Task: estimate the r2SCAN result for molybdenum dioxide in No. 205 (in the RuO$_2$ lattice).
Answer: mean nearest-neighbour (NN) spacing 1.982 Å and average of the 6 shortest interatomic distances from the Mo site 1.982 Å

Task: estimate the r2SCAN+D3(BJ) result for Bi4STe5 in Cm (+2.25% shear strain between [010] and [001]).
Answer: mean nearest-neighbour (NN) spacing 2.983 Å, smallest first-neighbour distance of tellurium 3.035 Å and longest Te bond length in the first coordination shell 3.317 Å

Task: estimate the r2SCAN result for Ta5Nb4 in I4/mmm (+3% uniaxial strain along [001], other dimensions held).
Answer: mean nearest-neighbour (NN) spacing 2.879 Å, smallest first-neighbour distance of niobium 2.863 Å and longest Nb bond length in the first coordination shell 2.905 Å

Task: estimate the PBEsol result for Co$_9$Cu$_5$ in No. 38 (ε$_{biax}$ = +3.6% in the (001) plane, all other strains zero).
Answer: mean nearest-neighbour (NN) spacing 2.488 Å, smallest first-neighbour distance of copper 2.491 Å and longest Cu bond length in the first coordination shell 2.584 Å

Task: estimate the r2SCAN result for CuRu$_3$Y$_2$ in No. 166 (ε$_{biax}$ = +3.6% in the (0001) plane, all other strains zero).
Answer: mean nearest-neighbour (NN) spacing 2.842 Å, smallest first-neighbour distance of yttrium 3.158 Å and longest Y bond length in the first coordination shell 3.341 Å

Task: estimate the r2SCAN result for BaLaO$_6$Ru$_2$ in No. 123 (in the BaLaFe$_2$O$_6$ lattice).
Answer: mean nearest-neighbour (NN) spacing 2.109 Å and average of the 6 shortest interatomic distances from the Ru site 1.965 Å

Task: estimate the PBEsol result for InZr$_2$ in No. 63 (in the Ti$_2$In lattice).
Answer: mean nearest-neighbour (NN) spacing 2.842 Å and average of the 12 shortest interatomic distances from the Zr site 2.950 Å

Task: estimate the PBEsol result for Cl$_8$Mn$_3$Na$_2$ in No. 166 (moments aligned ↑↑↓).
Answer: mean nearest-neighbour (NN) spacing 2.551 Å